Computed values

trigonal Cs3Ba6Ge2Cl7 (P-31m) by r²SCAN+rVV10 -> magnetization M 0.00 μ_B/atom
monoclinic RbTl4F5 (C2) by PBE0 -> magnetization M 0.00 μ_B/atom
cubic BaSO4 by PBE -> magnetization M 0.00 μ_B/atom
monoclinic K3NiSiO5 (C2/m) by r2SCAN (remark: the magnetic order is undecided) -> magnetization M 0.10 μ_B/atom
cubic Ac2ZnTiO6 (Fm-3m) by r2SCAN -> magnetization M 0.00 μ_B/atom
trigonal CuScS2 (P3m1) by r²SCANh -> magnetization M 0.00 μ_B/atom
CdAu2I4 (I41/a) by PBE -> magnetization M 0.00 μ_B/atom
NaYRh6B4 (P6/mmm) by r2SCAN -> magnetization M 0.00 μ_B/atom
Mn5Cl8 (C2/m) by r²SCAN+U+rVV10 -> magnetization M 0.00 μ_B/atom
tetragonal NaMn2SbTe (P4mm) by r2SCAN -> magnetization M 0.00 μ_B/atom
RbKS (P-43m) by r2SCAN -> magnetization M 0.00 μ_B/atom
orthorhombic CaTi3Bi4 (Fmmm) by r2SCAN -> magnetization M 0.00 μ_B/atom
CePt2B2 (Fddd) by r2SCAN (remark: the magnetic order is undecided) -> magnetization M 0.00 μ_B/atom
triclinic CaY2SnO6 (P-1) by PBE -> magnetization M 0.00 μ_B/atom
rhombohedral K2AgInF6 (R-3) by r2SCAN -> magnetization M 0.00 μ_B/atom
monoclinic Ra2SiS4 (P21/m) by r²SCANh -> magnetization M 0.00 μ_B/atom
Tl2Hg3S4 (C2/c) by PBEsol -> magnetization M 0.00 μ_B/atom
ScTiZn2 (Fm-3m) by PBE -> magnetization M 0.00 μ_B/atom
tetragonal HoPd2Ge2 (I4/mmm) by PBE (remark: 4f moments left out) -> magnetization M 0.00 μ_B/atom
tetragonal FePa2O6 (P42/mnm) by r²SCAN+U (remark: the magnetic order is undecided) -> magnetization M 0.00 μ_B/atom
cubic Tl3TaS4 (P-43m) by HSEsol -> magnetization M 0.00 μ_B/atom
ThC2Cl2 (Pmmn) by r²SCAN+rVV10 -> magnetization M 0.00 μ_B/atom
orthorhombic Cr2VWO8 (Immm) by PBE+U -> magnetization M 0.58 μ_B/atom
alpha-NaVO3 (C2/c) by r2SCAN -> magnetization M 0.00 μ_B/atom